Calculated properties

When Ca3CSe (space group Cm) is calculated with r²SCAN, the density is 2.44 g/cm³ and the cohesive energy is 4.22 eV/atom.

We ran r²SCAN on IrZn$_{4}$C$_{3}$ (space group Pc) and found that its net moment is 0.00 μB/atom.